Simulation summary

NiPdSb6 [C2/m]; r2SCAN+rVV10; average net Bader charge per Ni atom -0.24 e; average net Bader charge per Pd atom -0.53 e; average net Bader charge per Sb atom 0.13 e
SrZnO2 [Pnma]; r2SCAN; average net Bader charge per Sr atom 1.58 e; average net Bader charge per Zn atom 1.21 e; average net Bader charge per O atom -1.39 e
Tb3SbO7 [Cmcm]; r2SCAN; average net Bader charge per Tb atom 2.22 e; average net Bader charge per Sb atom 3.08 e; average net Bader charge per O atom -1.39 e
Sr5(PO4)3Br [P6_3/m]; r2SCAN; average net Bader charge per Sr atom 1.67 e; average net Bader charge per P atom 3.86 e; average net Bader charge per O atom -1.60 e; average net Bader charge per Br atom -0.79 e
CuCoF7 [Imma]; r2SCAN+U; average net Bader charge per Cu atom 1.79 e; average net Bader charge per Co atom 2.07 e; average net Bader charge per F atom -0.55 e
Ca2Zn4Ga3Sn [P-4m2]; r2SCAN; average net Bader charge per Ca atom 1.40 e; average net Bader charge per Zn atom -0.27 e; average net Bader charge per Ga atom -0.48 e; average net Bader charge per Sn atom -0.29 e
Sr4Fe3MoO12 [Im-3m]; r2SCAN+U; average net Bader charge per Sr atom 1.64 e; average net Bader charge per Fe atom 1.94 e; average net Bader charge per Mo atom 2.90 e; average net Bader charge per O atom -1.28 e
CaAg4Al2 [I4/mmm]; r2SCAN; average net Bader charge per Ca atom 1.40 e; average net Bader charge per Ag atom -0.73 e; average net Bader charge per Al atom 0.77 e